Computed values

With LAK, we obtain for Y5Ir3 in P63/mcm (r2SCAN structure) (remark: the structure isn't fully relaxed) a product ρλ of resistivity and mean free path (constant mean free path, along a) of 36.4 ×10⁻¹⁶ Ω m², a product ρλ of resistivity and mean free path (constant mean free path, along c) of 24.8 ×10⁻¹⁶ Ω m² and a product ρλ of resistivity and mean free path (constant mean free path, from the conductivity's mean over directions) of 31.5 ×10⁻¹⁶ Ω m².

With transition-state theory on HSE06-D3(BJ)//r²SCAN+rVV10, we obtain for the etch step (*N)2(*NH)SiF + H2S(g) → (*N)2SiF(SH)···*NH2 (H2S adding across the Si-N back bond (to *NH)) on β-Si₃N₄(0001) with surface group densities of 6.0 nm⁻² for NH₂ and 6.0 nm⁻² for NH (1.50 nm² surface cell) (remark: r2SCAN+rVV10 missed its lab check on barriers) a log10 of the rate of crossing the barrier in s⁻¹ (from the gas at 1 Torr, per free site, 25 °C) of -17.6, a log10 of the rate of crossing the barrier in s⁻¹ (from the gas at 1 Torr, per free site, 250 °C) of -9.4, a log10 of the rate of crossing the barrier in s⁻¹ (from the gas at 1 Torr, per free site, 600 °C) of -5.0, a log10 of the rate constant of crossing the barrier in s⁻¹ (from the adsorbed state, 25 °C) of -12.8, a log10 of the rate constant of crossing the barrier in s⁻¹ (from the adsorbed state, 250 °C) of -2.8 and a log10 of the rate constant of crossing the barrier in s⁻¹ (from the adsorbed state, 600 °C) of 2.5.

With optB88-vdW//rev-vdW-DF2, we obtain for the reaction SiH4* + Cl* → SiH3* + HCl* on Si-terminated ZrSi2(021) (axes c < a < b) (remark: not checked against measurements) a reaction energy (each species adsorbed separately) of 0.72 eV.

Calculations on a Si atom (bonded to 3 Cl and Si; one of 2 alike) of intact adsorbed Si2Cl6 on bare Pnma-NiSi(010) (shortest cell edge along b) (θ = 0.89 nm⁻²) with r²SCAN+rVV10 (remark: the thin slab distorts; the surface is metastable, as it has a lower form; at best metastable, as a reacted form is lower) yield a shortest bond length Si-Cl of 2.03 Å, a longest bond length Si-Cl of 2.05 Å, a bond length Si-Si of 2.36 Å and a height above the adsorbate-free surface's top heavy atom of 3.9 Å.